Simulation summary

Crystal & Symmetry & Case & Theory & Result & expt. \\
\hline
orthorhombic Be$_{2}$B$_{2}$O$_{5}$ & Cmc2$_{1}$ & temperature: 300 & Boltzmann equation in PET-MAD, on a structure that the potential relaxed and DFT didn't & mean lattice thermal conductivity at 300 K by the Boltzmann equation in a learned potential 62.65 W/(m K); lattice thermal conductivity in its best direction at 300 K by the Boltzmann equation in a learned potential 80.71 W/(m K); lattice thermal conductivity in its worst direction at 300 K by the Boltzmann equation in a learned potential 47.83 W/(m K); ratio of the best direction's lattice thermal conductivity to the worst's at 300 K by the Boltzmann equation in a learned potential 1.69; mean lattice thermal conductivity with one isotope of each element at 300 K by the Boltzmann equation in a learned potential 63.47 W/(m K); mean width of the phonons, as a share of their frequency, at 300 K by the Boltzmann equation in a learned potential 0.44 % & - \\
rhombohedral ScSiTe$_{3}$ & R$\bar{3}$ & temperature: 300 & Boltzmann equation in PET-OMat, on a structure that the potential relaxed and DFT didn't & mean lattice thermal conductivity at 300 K by the Boltzmann equation in a learned potential 3.88 W/(m K); mean lattice thermal conductivity with one isotope of each element at 300 K by the Boltzmann equation in a learned potential 3.96 W/(m K); mean width of the phonons, as a share of their frequency, at 300 K by the Boltzmann equation in a learned potential 1.35 %; share of the lattice thermal conductivity that is tunnelling between modes at 300 K by the Boltzmann equation in a learned potential 2.02 %; share of the heat-carrying phonons' scattering that is by four-phonon collisions at 300 K by the Boltzmann equation in a learned potential 6.7 %; free path beyond which half of the heat is carried at 300 K by the Boltzmann equation in a learned potential 68.4 nm & - \\
rhombohedral Cu$_{3}$TiTe$_{3}$I & R3m & temperature: 300 & Boltzmann equation in PET-MAD, on a structure that the potential relaxed and DFT didn't & mean lattice thermal conductivity at 300 K by the Boltzmann equation in a learned potential 3.31 W/(m K); lattice thermal conductivity in its best direction at 300 K by the Boltzmann equation in a learned potential 3.80 W/(m K); lattice thermal conductivity in its worst direction at 300 K by the Boltzmann equation in a learned potential 3.07 W/(m K); ratio of the best direction's lattice thermal conductivity to the worst's at 300 K by the Boltzmann equation in a learned potential 1.24; mean lattice thermal conductivity with one isotope of each element at 300 K by the Boltzmann equation in a learned potential 3.35 W/(m K); mean width of the phonons, as a share of their frequency, at 300 K by the Boltzmann equation in a learned potential 2.27 % & - \\
AgGa2Si2As5 & Imm2 & temperature: 300, grain: 50 & Boltzmann equation in PET-MAD, on a structure that the potential relaxed and DFT didn't & mean lattice thermal conductivity at 300 K by the Boltzmann equation in a learned potential 6.18 W/(m K); lattice thermal conductivity in its best direction at 300 K by the Boltzmann equation in a learned potential 7.53 W/(m K); lattice thermal conductivity in its worst direction at 300 K by the Boltzmann equation in a learned potential 5.07 W/(m K); ratio of the best direction's lattice thermal conductivity to the worst's at 300 K by the Boltzmann equation in a learned potential 1.49; mean lattice thermal conductivity with one isotope of each element at 300 K by the Boltzmann equation in a learned potential 6.23 W/(m K); mean width of the phonons, as a share of their frequency, at 300 K by the Boltzmann equation in a learned potential 1.06 % & - \\
monoclinic NaVSi$_{2}$O$_{6}$ & C2/c & temperature: 300, grain: 50 & Boltzmann equation in PET-OMat, on a structure that the potential relaxed and DFT didn't & mean lattice thermal conductivity at 300 K by the Boltzmann equation in a learned potential 6.63 W/(m K); lattice thermal conductivity in its best direction at 300 K by the Boltzmann equation in a learned potential 8.80 W/(m K); lattice thermal conductivity in its worst direction at 300 K by the Boltzmann equation in a learned potential 5.13 W/(m K); ratio of the best direction's lattice thermal conductivity to the worst's at 300 K by the Boltzmann equation in a learned potential 1.71; mean lattice thermal conductivity with one isotope of each element at 300 K by the Boltzmann equation in a learned potential 6.64 W/(m K); mean width of the phonons, as a share of their frequency, at 300 K by the Boltzmann equation in a learned potential 1.62 % & - \\
monoclinic ordered Ga$_{0.75}$Al$_{1.25}$O$_{3}$ & Cm & temperature: 300 & Boltzmann equation in PET-MAD, on a structure that the potential relaxed and DFT didn't & mean lattice thermal conductivity at 300 K by the Boltzmann equation in a learned potential 19.12 W/(m K); lattice thermal conductivity in its best direction at 300 K by the Boltzmann equation in a learned potential 28.37 W/(m K); lattice thermal conductivity in its worst direction at 300 K by the Boltzmann equation in a learned potential 10.72 W/(m K); ratio of the best direction's lattice thermal conductivity to the worst's at 300 K by the Boltzmann equation in a learned potential 2.65; mean lattice thermal conductivity with one isotope of each element at 300 K by the Boltzmann equation in a learned potential 19.31 W/(m K); share of the lattice thermal conductivity that is tunnelling between modes at 300 K by the Boltzmann equation in a learned potential 2.44 % & - \\
GaGe2Si4As & R3m & temperature: 300 & Boltzmann equation in PET-MAD, on a structure that the potential relaxed and DFT didn't & mean lattice thermal conductivity at 300 K by the Boltzmann equation in a learned potential 50.62 W/(m K); lattice thermal conductivity in its best direction at 300 K by the Boltzmann equation in a learned potential 59.90 W/(m K); lattice thermal conductivity in its worst direction at 300 K by the Boltzmann equation in a learned potential 32.05 W/(m K); ratio of the best direction's lattice thermal conductivity to the worst's at 300 K by the Boltzmann equation in a learned potential 1.87; mean lattice thermal conductivity with one isotope of each element at 300 K by the Boltzmann equation in a learned potential 57.39 W/(m K); mean width of the phonons, as a share of their frequency, at 300 K by the Boltzmann equation in a learned potential 0.31 % & - \\
monoclinic Na$_{3}$AgMgTeO$_{6}$ & C2 & temperature: 300 & Boltzmann equation in PET-MAD, on a structure that the potential relaxed and DFT didn't & mean lattice thermal conductivity at 300 K by the Boltzmann equation in a learned potential 2.32 W/(m K); lattice thermal conductivity in its best direction at 300 K by the Boltzmann equation in a learned potential 2.82 W/(m K); lattice thermal conductivity in its worst direction at 300 K by the Boltzmann equation in a learned potential 1.86 W/(m K); ratio of the best direction's lattice thermal conductivity to the worst's at 300 K by the Boltzmann equation in a learned potential 1.51; mean lattice thermal conductivity with one isotope of each element at 300 K by the Boltzmann equation in a learned potential 2.33 W/(m K); mean width of the phonons, as a share of their frequency, at 300 K by the Boltzmann equation in a learned potential 2.97 % & - \\
tetragonal ordered MgTe$_{0.5}$Se$_{0.5}$ & P$\bar{4}$m2 & temperature: 300 & Boltzmann equation in PET-MAD, on a structure that the potential relaxed and DFT didn't & mean lattice thermal conductivity at 300 K by the Boltzmann equation in a learned potential 14.65 W/(m K); lattice thermal conductivity in its best direction at 300 K by the Boltzmann equation in a learned potential 15.37 W/(m K); lattice thermal conductivity in its worst direction at 300 K by the Boltzmann equation in a learned potential 13.23 W/(m K); ratio of the best direction's lattice thermal conductivity to the worst's at 300 K by the Boltzmann equation in a learned potential 1.16; mean lattice thermal conductivity with one isotope of each element at 300 K by the Boltzmann equation in a learned potential 15.66 W/(m K); mean width of the phonons, as a share of their frequency, at 300 K by the Boltzmann equation in a learned potential 0.61 % & - \\
trigonal ZnBe$_{2}$Te$_{3}$ & P3m1 & temperature: 300 & Boltzmann equation in PET-MAD, on a structure that the potential relaxed and DFT didn't & mean lattice thermal conductivity at 300 K by the Boltzmann equation in a learned potential 24.51 W/(m K); lattice thermal conductivity in its best direction at 300 K by the Boltzmann equation in a learned potential 26.91 W/(m K); lattice thermal conductivity in its worst direction at 300 K by the Boltzmann equation in a learned potential 19.72 W/(m K); ratio of the best direction's lattice thermal conductivity to the worst's at 300 K by the Boltzmann equation in a learned potential 1.36; mean lattice thermal conductivity with one isotope of each element at 300 K by the Boltzmann equation in a learned potential 27.39 W/(m K); mean width of the phonons, as a share of their frequency, at 300 K by the Boltzmann equation in a learned potential 0.60 % & - \\
tetragonal ordered Ta$_{0.75}$Nb$_{0.25}$BO$_{4}$ & P$\bar{4}$m2 & temperature: 300, grain: 20 & Boltzmann equation in PET-MAD, on a structure that the potential relaxed and DFT didn't & mean lattice thermal conductivity at 300 K by the Boltzmann equation in a learned potential 32.01 W/(m K); lattice thermal conductivity in its best direction at 300 K by the Boltzmann equation in a learned potential 35.01 W/(m K); lattice thermal conductivity in its worst direction at 300 K by the Boltzmann equation in a learned potential 30.50 W/(m K); ratio of the best direction's lattice thermal conductivity to the worst's at 300 K by the Boltzmann equation in a learned potential 1.15; mean lattice thermal conductivity with one isotope of each element at 300 K by the Boltzmann equation in a learned potential 32.12 W/(m K); mean width of the phonons, as a share of their frequency, at 300 K by the Boltzmann equation in a learned potential 0.72 % & - \\
orthorhombic Mg$_{2}$CdPo$_{3}$ & Cmc2$_{1}$ & temperature: 300 & Boltzmann equation in PET-MAD, on a structure that the potential relaxed and DFT didn't & mean lattice thermal conductivity at 300 K by the Boltzmann equation in a learned potential 3.47 W/(m K); lattice thermal conductivity in its best direction at 300 K by the Boltzmann equation in a learned potential 4.05 W/(m K); lattice thermal conductivity in its worst direction at 300 K by the Boltzmann equation in a learned potential 2.95 W/(m K); ratio of the best direction's lattice thermal conductivity to the worst's at 300 K by the Boltzmann equation in a learned potential 1.37; mean lattice thermal conductivity with one isotope of each element at 300 K by the Boltzmann equation in a learned potential 3.49 W/(m K); mean width of the phonons, as a share of their frequency, at 300 K by the Boltzmann equation in a learned potential 1.98 % & - \\
Ag4Ni2TeO7 & C2 & temperature: 300 & Boltzmann equation in PET-OMat, on a structure that the potential relaxed and DFT didn't & mean lattice thermal conductivity at 300 K by the Boltzmann equation in a learned potential 1.63 W/(m K); lattice thermal conductivity in its best direction at 300 K by the Boltzmann equation in a learned potential 2.29 W/(m K); lattice thermal conductivity in its worst direction at 300 K by the Boltzmann equation in a learned potential 0.49 W/(m K); ratio of the best direction's lattice thermal conductivity to the worst's at 300 K by the Boltzmann equation in a learned potential 4.65; mean lattice thermal conductivity with one isotope of each element at 300 K by the Boltzmann equation in a learned potential 1.66 W/(m K); mean width of the phonons, as a share of their frequency, at 300 K by the Boltzmann equation in a learned potential 3.98 % & - \\
monoclinic Cs$_{2}$CuCdInS$_{4}$ & Cc & temperature: 300 & Boltzmann equation in PET-MAD, on a structure that the potential relaxed and DFT didn't & mean lattice thermal conductivity at 300 K by the Boltzmann equation in a learned potential 0.57 W/(m K); lattice thermal conductivity in its best direction at 300 K by the Boltzmann equation in a learned potential 0.61 W/(m K); lattice thermal conductivity in its worst direction at 300 K by the Boltzmann equation in a learned potential 0.49 W/(m K); ratio of the best direction's lattice thermal conductivity to the worst's at 300 K by the Boltzmann equation in a learned potential 1.24; mean lattice thermal conductivity with one isotope of each element at 300 K by the Boltzmann equation in a learned potential 0.57 W/(m K); mean width of the phonons, as a share of their frequency, at 300 K by the Boltzmann equation in a learned potential 5.59 % & - \\
monoclinic Co$_{2}$Al$_{4}$O$_{9}$ & C2/m & temperature: 300 & Boltzmann equation in PET-MAD, on a structure that the potential relaxed and DFT didn't & mean lattice thermal conductivity at 300 K by the Boltzmann equation in a learned potential 42.60 W/(m K); lattice thermal conductivity in its best direction at 300 K by the Boltzmann equation in a learned potential 51.37 W/(m K); lattice thermal conductivity in its worst direction at 300 K by the Boltzmann equation in a learned potential 32.40 W/(m K); ratio of the best direction's lattice thermal conductivity to the worst's at 300 K by the Boltzmann equation in a learned potential 1.59; mean lattice thermal conductivity with one isotope of each element at 300 K by the Boltzmann equation in a learned potential 42.66 W/(m K); mean width of the phonons, as a share of their frequency, at 300 K by the Boltzmann equation in a learned potential 0.47 % & - \\
PbAl2O4 & P21 & temperature: 300 & Boltzmann equation in PET-MAD, on a structure that the potential relaxed and DFT didn't & mean lattice thermal conductivity at 300 K by the Boltzmann equation in a learned potential 1.75 W/(m K); lattice thermal conductivity in its best direction at 300 K by the Boltzmann equation in a learned potential 1.85 W/(m K); lattice thermal conductivity in its worst direction at 300 K by the Boltzmann equation in a learned potential 1.61 W/(m K); ratio of the best direction's lattice thermal conductivity to the worst's at 300 K by the Boltzmann equation in a learned potential 1.15; mean lattice thermal conductivity with one isotope of each element at 300 K by the Boltzmann equation in a learned potential 1.75 W/(m K); mean width of the phonons, as a share of their frequency, at 300 K by the Boltzmann equation in a learned potential 2.91 % & - \\
tetragonal TaPO$_{5}$ & P4/n & temperature: 300 & Boltzmann equation in PET-MAD, on a structure that the potential relaxed and DFT didn't & mean lattice thermal conductivity at 300 K by the Boltzmann equation in a learned potential 7.50 W/(m K); lattice thermal conductivity in its best direction at 300 K by the Boltzmann equation in a learned potential 8.05 W/(m K); lattice thermal conductivity in its worst direction at 300 K by the Boltzmann equation in a learned potential 6.40 W/(m K); ratio of the best direction's lattice thermal conductivity to the worst's at 300 K by the Boltzmann equation in a learned potential 1.26; mean lattice thermal conductivity with one isotope of each element at 300 K by the Boltzmann equation in a learned potential 7.51 W/(m K); mean width of the phonons, as a share of their frequency, at 300 K by the Boltzmann equation in a learned potential 1.70 % & - \\
rhombohedral GeTe & - & temperature: 300 & Boltzmann equation in PET-MAD, on a structure that the potential relaxed and DFT didn't & mean lattice thermal conductivity at 300 K by the Boltzmann equation in a learned potential 4.20 W/(m K); lattice thermal conductivity in its best direction at 300 K by the Boltzmann equation in a learned potential 4.96 W/(m K); lattice thermal conductivity in its worst direction at 300 K by the Boltzmann equation in a learned potential 2.69 W/(m K); ratio of the best direction's lattice thermal conductivity to the worst's at 300 K by the Boltzmann equation in a learned potential 1.84; mean lattice thermal conductivity with one isotope of each element at 300 K by the Boltzmann equation in a learned potential 4.33 W/(m K); mean width of the phonons, as a share of their frequency, at 300 K by the Boltzmann equation in a learned potential 1.40 % & thermal conductivity = 7 W/(m K) (300 K) \\
K3NaGa4O8 & Pca21 & temperature: 300 & Boltzmann equation in PET-MAD, on a structure that the potential relaxed and DFT didn't & mean lattice thermal conductivity at 300 K by the Boltzmann equation in a learned potential 1.18 W/(m K); lattice thermal conductivity in its best direction at 300 K by the Boltzmann equation in a learned potential 1.39 W/(m K); lattice thermal conductivity in its worst direction at 300 K by the Boltzmann equation in a learned potential 1.02 W/(m K); ratio of the best direction's lattice thermal conductivity to the worst's at 300 K by the Boltzmann equation in a learned potential 1.36; mean lattice thermal conductivity with one isotope of each element at 300 K by the Boltzmann equation in a learned potential 1.18 W/(m K); mean width of the phonons, as a share of their frequency, at 300 K by the Boltzmann equation in a learned potential 5.56 % & - \\
NiCr2O7 & P21/c & temperature: 300 & Boltzmann equation in PET-OMat, on a structure that the potential relaxed and DFT didn't & mean lattice thermal conductivity at 300 K by the Boltzmann equation in a learned potential 1.14 W/(m K); lattice thermal conductivity in its best direction at 300 K by the Boltzmann equation in a learned potential 1.34 W/(m K); lattice thermal conductivity in its worst direction at 300 K by the Boltzmann equation in a learned potential 1.03 W/(m K); ratio of the best direction's lattice thermal conductivity to the worst's at 300 K by the Boltzmann equation in a learned potential 1.30; mean lattice thermal conductivity with one isotope of each element at 300 K by the Boltzmann equation in a learned potential 1.15 W/(m K); mean width of the phonons, as a share of their frequency, at 300 K by the Boltzmann equation in a learned potential 5.01 % & - \\
tetragonal HfSnSe$_{4}$ & P4$_{1}$22 & temperature: 300 & Boltzmann equation in PET-MAD, on a structure that the potential relaxed and DFT didn't & mean lattice thermal conductivity at 300 K by the Boltzmann equation in a learned potential 2.30 W/(m K); lattice thermal conductivity in its best direction at 300 K by the Boltzmann equation in a learned potential 2.77 W/(m K); lattice thermal conductivity in its worst direction at 300 K by the Boltzmann equation in a learned potential 2.06 W/(m K); ratio of the best direction's lattice thermal conductivity to the worst's at 300 K by the Boltzmann equation in a learned potential 1.34; mean lattice thermal conductivity with one isotope of each element at 300 K by the Boltzmann equation in a learned potential 2.31 W/(m K); mean width of the phonons, as a share of their frequency, at 300 K by the Boltzmann equation in a learned potential 3.10 % & - \\
Bi6CuRh7Se10 & R-3 & temperature: 300 & Boltzmann equation in PET-MAD, on a structure that the potential relaxed and DFT didn't & mean lattice thermal conductivity at 300 K by the Boltzmann equation in a learned potential 1.15 W/(m K); lattice thermal conductivity in its best direction at 300 K by the Boltzmann equation in a learned potential 1.19 W/(m K); lattice thermal conductivity in its worst direction at 300 K by the Boltzmann equation in a learned potential 1.09 W/(m K); ratio of the best direction's lattice thermal conductivity to the worst's at 300 K by the Boltzmann equation in a learned potential 1.09; mean lattice thermal conductivity with one isotope of each element at 300 K by the Boltzmann equation in a learned potential 1.16 W/(m K); mean width of the phonons, as a share of their frequency, at 300 K by the Boltzmann equation in a learned potential 4.89 % & - \\
FeSbO4 & I41md & temperature: 300 & Boltzmann equation in PET-OMat, on a structure that the potential relaxed and DFT didn't & mean lattice thermal conductivity at 300 K by the Boltzmann equation in a learned potential 20.07 W/(m K); lattice thermal conductivity in its best direction at 300 K by the Boltzmann equation in a learned potential 25.02 W/(m K); lattice thermal conductivity in its worst direction at 300 K by the Boltzmann equation in a learned potential 17.60 W/(m K); ratio of the best direction's lattice thermal conductivity to the worst's at 300 K by the Boltzmann equation in a learned potential 1.42; mean lattice thermal conductivity with one isotope of each element at 300 K by the Boltzmann equation in a learned potential 20.18 W/(m K); mean width of the phonons, as a share of their frequency, at 300 K by the Boltzmann equation in a learned potential 1.12 % & - \\
hexagonal Ga$_{4}$O$_{3}$N$_{2}$ & P6$_{3}$/mmc & temperature: 300 & Boltzmann equation in PET-MAD, on a structure that the potential relaxed and DFT didn't & mean lattice thermal conductivity at 300 K by the Boltzmann equation in a learned potential 9.32 W/(m K); lattice thermal conductivity in its best direction at 300 K by the Boltzmann equation in a learned potential 10.66 W/(m K); lattice thermal conductivity in its worst direction at 300 K by the Boltzmann equation in a learned potential 6.64 W/(m K); ratio of the best direction's lattice thermal conductivity to the worst's at 300 K by the Boltzmann equation in a learned potential 1.61; mean lattice thermal conductivity with one isotope of each element at 300 K by the Boltzmann equation in a learned potential 9.50 W/(m K); mean width of the phonons, as a share of their frequency, at 300 K by the Boltzmann equation in a learned potential 2.88 % & - \\